Within transition-state theory on RPBE//r²SCAN+rVV10, the etch step (*Si)3Si• + HCl(g) → (*Si)3SiCl + H(g) (the dangling bond taking Cl from HCl) on Si(111) with a monolayer of H (one on each outermost Si atom) (cell area 1.15 nm²) (remark: r2SCAN+rVV10 missed its lab check on barriers; semilocal DFT tends to lower or remove radicals' barriers) is found to have a log10 of the elementary-step rate per free surface site in s⁻¹ from the gas at p = 1 Torr and T = 25 °C of -8.8, a log10 of the elementary-step rate per free surface site in s⁻¹ from the gas at p = 1 Torr and T = 250 °C of -3.4 and a log10 of the elementary-step rate per free surface site in s⁻¹ from the gas at p = 1 Torr and T = 600 °C of -0.3. Within transition-state theory on RPBE//r²SCAN+rVV10, the etch step (*O)2Si(CH3)2 + HF(g) → (*O)SiF(CH3)2 + *OH (HF breaking the Si-O back bond) on amorphous SiO2 with 4.1 Si-CH3 per nm² (at the Si that starts bonded to O at 1.64, O at 1.65, C at 1.84 and C at 1.85 Å, whose 1.65 Å bond breaks, 1.45 nm² cell) (remark: r2SCAN+rVV10 missed its lab check on barriers; may include the release of crowding strain; one patch of a glass that a learned potential made; one site of one small amorphous model) is found to have a log10 of the elementary-step rate per free surface site in s⁻¹ from the gas at p = 1 Torr and T = 25 °C of -19.5, a log10 of the elementary-step rate per free surface site in s⁻¹ from the gas at p = 1 Torr and T = 250 °C of -10.1, a log10 of the elementary-step rate per free surface site in s⁻¹ from the gas at p = 1 Torr and T = 600 °C of -5.0 and a base-10 logarithm of the first-order rate constant in s⁻¹ for reaction of the adsorbed reactant at 25 °C of -12.6.